{"formula": "ordered Si0.5Sn0.5", "sg": "I-4m2", "xc": "PET-OMat-S (machine-learned potential)", "heat of formation [eV/atom]": 0.39}
{"formula": "FeNi2TeO6", "sg": "R3", "xc": "PBE+U", "heat of formation [eV/atom]": -1.40}
{"formula": "Zr3C2", "sg": "P63/mmc", "xc": "DFT-r2SCAN", "heat of formation [eV/atom]": -0.88}
{"formula": "Mg3Cd2Zn3Te8", "sg": "Cmm2", "xc": "DFT-r2SCAN", "heat of formation [eV/atom]": -0.74}
{"formula": "SnGe2Te3", "sg": "I4/mmm", "xc": "DFT-PBE", "heat of formation [eV/atom]": -0.14}
{"formula": "ScTl3C3", "sg": "P63/mmc", "xc": "PET-OMat-S (machine-learned potential)", "heat of formation [eV/atom]": 1.05}
{"formula": "PbSi2C2Sn", "sg": "P3m1", "xc": "rev-vdW-DF2", "remark": "doubtful: it includes the strain energy of another functional's geometry", "heat of formation [eV/atom]": 0.51}
{"formula": "Fe2CoPd", "sg": "R3m", "xc": "BLYP", "remark": "doubtful: it includes the strain energy of another functional's geometry", "heat of formation [eV/atom]": 0.07}
{"formula": "Cd2Ge2N3Cl3", "sg": "R3", "xc": "PET-OMAD-S (machine-learned potential)", "heat of formation [eV/atom]": -0.25}
{"formula": "SnC2O6", "sg": "C222", "xc": "MACE-MPA-0 (machine-learned potential)", "remark": "doubtful: it relaxed to a cell whose proportions differ from the given one's by over 8%", "heat of formation [eV/atom]": -1.05}
{"formula": "Sr2OBr2", "sg": "Cmmm", "xc": "DFT-PBE", "remark": "doubtful: it includes the strain energy of another functional's geometry", "heat of formation [eV/atom]": -2.28}
{"formula": "InBNAs", "sg": "P-6m2", "xc": "PET-MAD-S 1.6+D3(BJ) (machine-learned potential)", "heat of formation [eV/atom]": 0.32}